Calculated properties

r2SCAN+rVV10 gives the (11-20) surface of NdInO3 (P63cm) a γ_surf of 1.09 J/m^2.
DFT-r2SCAN gives ScAlO3(01-18) (R3m) (remark: may be polar) a γ_surf of 1.54 J/m^2.
DFT-r2SCAN gives CoCu2Ga2(112) (I4/mmm) a γ_surf of 1.44 J/m^2.
DFT-r2SCAN gives Hf6InSb(201) (Pm-3) a γ_surf of 1.69 J/m^2.
DFT-r2SCAN gives the (10-13) surface of HfTiN2 (P63/mmc) a γ_surf of 2.01 J/m^2.
r2SCAN+rVV10 gives BiInTe2(10-14) (R-3m) a γ_surf of 0.36 J/m^2.
DFT-r2SCAN gives the (001) surface of CaPr2Y2Zn3 (P4/mmm) a γ_surf of 0.61 J/m^2.
DFT-r2SCAN predicts that YTaPt2Sn2(102) (I-42d) has a γ_surf of 1.75 J/m^2.
DFT-r2SCAN predicts that Pb4Ta6O19(100) (I23) has a γ_surf of 0.81 J/m^2.
r2SCAN+rVV10 predicts that NiWSe2Cl2(01-13) (P3m1) (remark: may be polar) has a γ_surf of 0.80 J/m^2.
DFT-r2SCAN predicts that Mg2Ti3O8(001) (P-1) has a γ_surf of 0.93 J/m^2.
DFT-r2SCAN predicts that MgGaAlO4(100) (P4122) has a γ_surf of 1.77 J/m^2.
r2SCAN+rVV10 gives the (010) surface of Cs4Fe3AuAl3H18 (P-1) (no spin) a γ_surf of 0.36 J/m^2.
r2SCAN+U gives MnTiGeO5(010) (P-1) a γ_surf of 0.94 J/m^2.
DFT-r2SCAN predicts that CuZn2GaTe4(103) (I-4) has a γ_surf of 0.44 J/m^2.
DFT-r2SCAN gives LuHO(331) (F-43m) a γ_surf of 1.14 J/m^2.
r2SCAN+rVV10 predicts that ordered K2Te1.5S1.5(100) (P1) has a γ_surf of 0.30 J/m^2.
DFT-r2SCAN predicts that TiNiPd2(111) (Cmcm) (without spin polarization) has a γ_surf of 2.14 J/m^2.
DFT-r2SCAN predicts that LuGaO3(110) (P21/c) has a γ_surf of 1.23 J/m^2.
r2SCAN+rVV10 predicts that the (211) surface of Cs2(NO3)Cl (Pnma) has a γ_surf of 0.28 J/m^2.
DFT-r2SCAN gives the (120) surface of AgGaSi2As2P2 (C2) a γ_surf of 0.72 J/m^2.
r2SCAN+rVV10 gives Ag2SiTe3(021) (Cc) (remark: may be polar) a γ_surf of 0.40 J/m^2.
DFT-r2SCAN gives LiIn2AsS2(001) (I-4m2) a γ_surf of 0.45 J/m^2.
DFT-r2SCAN predicts that Nd3MoCr2B12(110) (C2/m) has a γ_surf of 2.44 J/m^2.